ScInSe3 (space group Fddd, #70); r2SCAN; bulk modulus B_0 42 GPa
PaVO5 (space group Pbcm, #57); r2SCAN; bulk modulus B_0 157 GPa
NdAu2Ge2 (space group I4/mmm); r2SCAN; bulk modulus B_0 104 GPa
Ti5Sn4 (space group P63/mcm, #193); r2SCAN; bulk modulus B_0 112 GPa
ThRhIn (space group P-62m, #189); r2SCAN; bulk modulus B_0 120 GPa
Hf2TiN2 (space group Immm, #71); r2SCAN; bulk modulus B_0 209 GPa
Y5Rh2Bi (space group I4/mcm); r2SCAN+rVV10; bulk modulus B_0 64 GPa
Cd24Zn7CoO32 (space group Cm); r2SCAN; bulk modulus B_0 117 GPa
Zr3Al2 (space group P42/mnm, #136); r2SCAN+rVV10; bulk modulus B_0 113 GPa
MnAu4 (space group I4/m); r2SCAN; bulk modulus B_0 142 GPa
Rb2PbO2 (space group P-1, #2); r2SCAN+rVV10; bulk modulus B_0 24 GPa
Ta2Pd5Pt5 (space group C2/m, #12); r2SCAN; bulk modulus B_0 235 GPa
W2AlSi3 (space group P4mm); r2SCAN+rVV10; bulk modulus B_0 220 GPa
SrV2O6 (space group C2/m); r2SCAN; bulk modulus B_0 26 GPa
CuBeGaTe3 (space group Cm); r2SCAN; bulk modulus B_0 56 GPa
LuNi2Ge2 (space group I4/mmm, #139); r2SCAN; bulk modulus B_0 135 GPa